Computed values

## [Ir(OH)3(H2O)3]⁰(aq), octahedral coordination, spin singlet
ωB97M-V/SMD//B3LYP-D4 with no outer waters results
HOMO energy: -8.283 eV
LUMO energy (may be a diffuse state): 0.636 eV
continuum solvation energy: -165.9 kJ/mol
dipole moment: 6.12 D

## interstitial N at the coincidence interface of C54 TiSi2(001) with Si-terminated 3C-SiC(111), one solute atom per 0.59 nm², matched at 3:7 surface cells, rotated by 10.7°, SiC strained by 1.6% and 1%, with a the shortest axis and c the longest
r2SCAN results
remark: this method missed its lab check; an idealized interface, with no sites tried inside the SiC
Rice-Wang change in the work of separation per solute atom (negative if embrittling) (solute on the TiSi2 fracture surface): 0.32 eV
change in the work of separation per area (solute on the TiSi2 fracture surface): 0.09 J/m²

## aqueous conversion of [Pb(NO3)2(H2O)2] (roughly pentagonal pyramidal, singlet, ligand bound by 4 O) to [Pb(NO3)2(H2O)4] (pentagonal pyramidal, singlet, ligand bound by 2 O), balanced by liquid water; ligand, in any protonation state: nitrate
r2SCAN-D4/SMD//B3LYP-D4 with no outer waters results
remark: not checked against measurements; a structure keeps a stray imaginary mode
standard Gibbs energy change at 25 °C: 14.7 kJ/mol

## dissociation of In(OAc)⁻ into In⁻ and OAc in the gas phase
ωB97M-V//ωB97X-D3(BJ) results
remark: not checked against measurements; an atom's spin-orbit lowering may be too small
dissociation energy at 0 K: 4.37 eV

## cleavage of the Si–Si bond in the Si cluster model Si(SiH3)(OH)2-SiH3 by H3PO4 in water, explicit solvation by 3 extra waters, 1 molar etchant, direct channel, not via an adduct
PBE0-D3(BJ)/SMD//B3LYP-D4 results
remark: this method missed its lab check
Gibbs energy barrier at 25 °C (largest rise from the reactants or any minimum reached first): 89.5 kJ/mol
log10 of the Eyring rate per bond in s⁻¹ (25 °C, 1 mol/L of etchant): -2.9

## Hf single atom + V_S(top) + V_S(bottom), nearest pair, in free-standing 1T-SnS2 monolayer, activated state for permeation through the membrane
r2SCAN+rVV10 results
distance from the sheet's mid-plane: 1.10 Å
Bader charge of Hf: 1.64 e
Hirshfeld moment of Hf: 0.00 μB
net spin moment: 0 μB
shortest Hf-S distance: 2.33 Å
shortest Hf-Sn distance: 2.94 Å

## Mo(CH2CHCH2)* → Mo(CH2CHCH)* + H* on Mo(110)
r2SCAN+rVV10//rev-vdW-DF2 results
remark: the same calculation in rev-vdW-DF2 missed its lab check
activation barrier from the adsorbed reactant: 0.89 eV

## Hf0.5Zr0.5O2 in the monoclinic P21/c phase, Sc substituting on 6.25% of cation sites and F on 3.12% of anion sites, 0 GPa, Hf15Zr15Sc2O62F2 quasirandom supercell, single configuration
PBEsol results
remark: not checked against measurements
shortest edge of the pseudocubic cell: 5.119 Å
middle edge of the pseudocubic cell: 5.181 Å
longest edge of the pseudocubic cell: 5.290 Å

## cubic Ge [#227], 30° Shockley partial dislocation with an N interstitial, Burgers vector 1/6⟨112⟩, line along ⟨110⟩, glide plane (111), core structure: glide set, with its core atoms paired along the line, one defect per 16.1 Å of line
r2SCAN results
remark: not checked against measurements
transition level above the bulk valence band (+1/-1, in the bulk): 0.11 eV

## OH⁻ formation via the gas-phase ion-pair process Cu(OH) + e → OH⁻ + Cu⁺ + e
CCSD(T)//ωB97X-D3(BJ) results
remark: not checked against measurements
thermochemical threshold energy at 0 K: 9.21 eV

## amorphous Ta2O5 with 4.7 OH/nm², reaction [C4H9S]* + MoCl5 → Cl* + [C4H9S]MoCl4 at a full inhibitor layer of butanethiol (bound by BuSH + OH* → C4H9S* + H2O; 3.1 per nm²), less one molecule per cell,, in-plane cell area 1.27 nm², pressure of the gas 10 Pa
transition-state theory on rev-vdW-DF2//r2SCAN+rVV10 results
remark: not checked against measurements; one patch of a glass that a learned potential made; the slab has a lower form; with estimated vibrations
log10 of the net rate per site in s⁻¹, ignoring competing reactions (250 °C): 4.1
log10 of the net rate per site in s⁻¹, ignoring competing reactions (400 °C): 4.1
log10 of the net rate per site in s⁻¹, ignoring competing reactions (550 °C): 4.0

## one Mo atom on free-standing pristine monolayer 1H-NbS2, where it lands
rev-vdW-DF2 results
Bader charge of Mo: 0.83 e
shortest Mo-S distance: 2.24 Å
shortest Mo-Nb distance: 2.89 Å

## rutile-type TiO2 with 1 Te substituted for Ti per 8 formula units, stress-free, space group Cm, the ideal rutile cell's axes a ≤ b
PBEsol on r2SCAN+rVV10 geometries results
remark: not checked against measurements
mean Born effective charge of O along a: -3.02 e
mean Born effective charge of O along b: -3.02 e
mean Born effective charge of O along c: -3.89 e

## amorphous InGaZnO4 with a low mass density of 4.75 g cm⁻³, O atom (neighbours Zn at 1.92 Å (which has 4 O), In at 2.04 Å (4 O), In at 2.11 Å (5 O); 3.0 Å from the defect) at an O vacancy (charge 0; the missing O was bonded to 2 In and 1 Ga; nearest metals Ga at 1.6 Å, In at 1.8 Å, In at 2.4 Å, Ga at 3.4 Å and In at 3.6 Å)
HSE06 ΔSCF on r2SCAN geometries results
remark: not checked against measurements; a learned potential made the glass
core-level O 1s binding-energy shift (relative to its element's mean in the defect-free film): -0.08 eV

## first transition state in the aqueous cleavage of the Ge-H bond of GeH(SiH3)(OH)-H (a cluster model of SiGe) by HF2⁻, 3 further explicit waters, etchant at 1 mol/L, associative path; at this point: Ge-F forms and 2 H transfers
B3LYP-D4/C-PCM results
Ge-H distance (bond to the leaving group): 1.535 Å
magnitude of the imaginary frequency: 332 cm-1
Ge-F distance (forming bond): 2.640 Å
angle between the forming bond and the bond to the leaving group: 75 degrees

## cubic Y2O3, Cu(Y) defect, most stable configuration of each charge state
DD-r2SCAN results
remark: not checked against measurements
relaxation volume (charge -1, Fermi level at the valence band top): -3.5 Å³
relaxation volume (charge -1, Fermi level at the conduction band bottom): -8.2 Å³